{"formula": "SrPbIn2Ge8N14", "sg": "P3", "xc": "r2SCAN", "crystal density [g cm⁻³]": 6.52, "ΔE vs. competing phases [meV per atom]": 37, "cohesive energy (E_coh) [eV per atom]": 4.32}
{"formula": "titanium platinum boride (Ti₄Pt₂B₉)", "sg": "P3m1", "case": "(0001) slab", "xc": "r2SCAN", "surface energy σ [J m⁻²]": 1.90}
{"formula": "intermetallic Th₆Pd₁₆In₇", "sg": "Fm3̄m", "xc": "r2SCAN", "magnetization M [μB per atom]": 0.00}
{"formula": "SrPdO3", "sg": "Pnma", "xc": "r2SCAN", "ΔE_f [eV per atom]": -1.65}
{"formula": "intermetallic Dy₅Lu₃Os₂Al₂", "sg": "F4̄3m", "xc": "r2SCAN", "V/N [A^3/atom]": 24.6}
{"formula": "Na4Mo3As3H", "sg": "P21/m", "case": "no spin", "xc": "r²SCAN+rVV10", "ΔE_f [eV per atom]": -0.35}
{"formula": "manganese chromium zirconium oxide (MnCrZrO₇)", "sg": "P3̄", "xc": "r²SCAN+U+rVV10", "crystal density [g cm⁻³]": 4.17, "ΔE vs. competing phases [meV per atom]": 51}
{"formula": "Y3Pt4Ge6", "sg": "P21/m", "xc": "r2SCAN", "magnetization M [μB per atom]": 0.00}
{"formula": "strontium hafnium phosphide (SrHfP₂)", "sg": "R3̄m", "xc": "r2SCAN", "K_0 [GPa]": 83}
{"formula": "Mg2ZnN2", "sg": "I4/mmm", "xc": "r2SCAN", "ΔE_f [eV per atom]": -0.62}
{"formula": "AlF3", "sg": "P4/nmm", "experiment": "AlF3 (R-3c): band gap = 11.0 eV (approximate value)", "xc": "r2SCAN", "calculated band gap E_g [eV]": 8.61}
{"formula": "intermetallic Ba₂Pt₃Ag₆Cd₈(022̄1) slab", "sg": "R3̄m", "xc": "r2SCAN", "surface energy σ [J m⁻²]": 0.77}
{"formula": "NbGe2", "sg": "P6222", "case": "(10-11) surface", "xc": "learned potential, on a structure that it relaxed and DFT didn't", "adsorption energy of CO predicted by a machine-learned interatomic potential on its own optimized structure, with no DFT optimization [eV]": -0.85}
{"formula": "Ga₁₆As₁₅N", "sg": "I4̄3m", "xc": "r2SCAN", "magnetization M [μB per atom]": 0.00}
{"formula": "BeAl₂SiO₆", "sg": "Pnma", "xc": "r²SCAN+rVV10", "calculated band gap E_g [eV]": 6.86}
{"formula": "CuGaTeS", "sg": "Cc", "xc": "r²SCAN+rVV10", "hydrogenic donor binding energy [meV]": 11.7, "effective donor Bohr radius a_D [Å]": 50.7, "effective static dielectric constant seen by a point charge": 12.1}